Computed values

interstitial Si near the interface of SiO2 on Si(001) (model 3), 0.2 Å into the amorphous SiO2 from interface 1, bonded to 2 O + 2 Si at charge +2, bonded to 1 O + 2 Si at charge 0 / HSE (remark: one site in one model; the defect moves or rebonds away from this site; its depth differs with its charge; this method missed its lab check) / defect effective U parameter centered on charge state +1 0.66 eV
an In vacancy near the interface of pseudomorphic In0.5Ga0.5As on InP(001), 0.8 Å into the InP from interface 1, at a site bonded to 2 As + 2 P / TASK (remark: one site in one model; the defect moves or rebonds away from this site; a broken-symmetry spin state; the same calculation in HSE06 missed its lab check) / defect effective U parameter centered on charge state -1 -0.12 eV
indium substituting for aluminum near the interface of amorphous Al2O3 on amorphous InGa3Zn2O8, d = 2.3 Å from interface 2 into a-Al2O3, local coordination 4 × O / HISS (remark: one site in one model; involves a charge at which the stack's own anions bond to each other; the same calculation in HSE06 missed its lab check) / defect effective U parameter centered on charge state +1 -0.31 eV
near-interfacial Si-site C in the Al2O3/4H-SiC(0001) system, depth 5.9 Å in 4H-SiC from interface 1, Si-face (0001) 4H-SiC/Al2O3, 4-fold C-coordinated site / r²SCAN (remark: one site in one model; the same calculation in HSE06 missed its lab check) / defect effective U parameter centered on charge state 0 3.97 eV
interstitial C atom close to the interface between SiO2 and 4H-SiC(1-100), depth 0.6 Å in amorphous SiO2 measured from interface 2, bonds to 1 O and 1 Si in the +2 charge state and to 3 Si in the -2 state / HSE (remark: one site in one model; includes a wider rearrangement of the stack; this method missed its lab check) / defect effective U parameter centered on charge state 0 2.17 eV
regular O atom (as a self-trapping site) near the interface of amorphous HfO2 on amorphous SiO2, d = 1.1 Å from interface 1 into a-HfO2, local coordination 2 × Hf / HISS (remark: one site in one model; the same calculation in HSE06 missed its lab check) / defect effective U parameter centered on charge state +1 -0.36 eV
interstitial O near the interface of SiO2 on the polar faces of Al0.25Ga0.75N, 0.3 Å into the amorphous SiO2 from interface 2, the N face, (000-1), of Al0.25Ga0.75N against SiO2, bonded to 1 Ga + 1 O + 1 Si at charge +2, bonded to 1 Ga + 1 Si at charge -2 / r²SCAN (remark: one site in one model; the defect moves or rebonds away from this site; not converged with the cell's size; an unsure charge correction; its depth differs with its charge; the same calculation in HSE06 missed its lab check) / defect effective U parameter centered on charge state -1 -2.03 eV
O interstitial close to the Si(001)/HfO2 interface, 0.7 Å into the Si from interface 1, the upper (001) face of Si against HfO2, bonded to 2 Si at charge 0, bonded to 1 Hf + 2 Si at charge -2 / HISS (remark: one site in one model; not converged with the cell's size; the same calculation in HSE06 missed its lab check) / defect effective U parameter centered on charge state -1 -2.21 eV
O vacancy near the amorphous SiO2/β-Ga2O3(-201) interface, d = 3.0 Å from interface 1 into a-SiO2, local coordination 2 × Si / r²SCAN (remark: one site in one model; not converged with the cell's size; the same calculation in HSE06 missed its lab check) / defect effective U parameter centered on charge state +1 -2.51 eV
nitrogen substituting for oxygen near the interface of amorphous SiO2 on amorphous InGaZnO4, site with 1 Ga and 2 In neighbors in amorphous InGaZnO4, 1.3 Å away from interface 1 / r²SCAN (remark: one site in one model; includes a wider rearrangement of the stack; not converged with the cell's size; an unsure charge correction; the same calculation in HSE06 missed its lab check) / defect effective U parameter centered on charge state +3 -0.73 eV
O vacancy near the interface of orthorhombic HfO2(100) on amorphous Al2O3, site with 2 Al and 2 Hf neighbors in amorphous Al2O3, 0.1 Å away from interface 2 / TASK (remark: one site in one model; the same calculation in HSE06 missed its lab check) / defect effective U parameter centered on charge state 0 1.07 eV / defect effective U parameter centered on charge state -1 0.41 eV
H interstitial defect near the Al2O3–In0.5Ga0.5As(110) interface, 0.2 Å into the amorphous Al2O3 from interface 2, the lower (110) face of In0.5Ga0.5As against Al2O3, bonded to 1 As at charge +1, bonded to 1 Al + 1 Ga at charge -1 / HISS (remark: one site in one model; includes a wider rearrangement of the stack; the H stays a proton, with its electrons on the stack's own atoms; the same calculation in HSE06 missed its lab check) / defect effective U parameter centered on charge state 0 -1.24 eV
H interstitial defect near the HfO2–GaAs(110) interface, 1.9 Å into the GaAs from interface 2, the lower (110) face of GaAs against HfO2, bonded to 1 As + 1 Ga at charge +1, bonded to 1 Ga at charge -1 / HSE (remark: one site in one model; includes a wider rearrangement of the stack; not converged with the cell's size; its depth differs with its charge; this method missed its lab check) / defect effective U parameter centered on charge state 0 -1.02 eV
interstitial O near the interface of amorphous Al2O3 on amorphous In3GaZn2O8, 3.4 Å into the amorphous In3GaZn2O8 from interface 2, bonded to 1 In + 1 O + 1 Zn at charge 0, bonded to 1 In + 2 Zn at charge -2 / TASK (remark: one site in one model; the defect moves or rebonds away from this site; not converged with the cell's size; its depth differs with its charge; the same calculation in HSE06 missed its lab check) / defect effective U parameter centered on charge state -1 -0.92 eV
Mo vacancy near the interface of amorphous SiO2 on monolayer MoS2, 3.1 Å from interface 2 on the monolayer MoS2 side, 6-fold S-coordinated site / HSE06+D3(BJ) (remark: one site in one model; includes a wider rearrangement of the stack; the carrier is trapped on other atoms nearby; not converged with the cell's size; this method missed its lab check) / defect effective U parameter centered on charge state 0 0.57 eV / defect effective U parameter centered on charge state -1 0.70 eV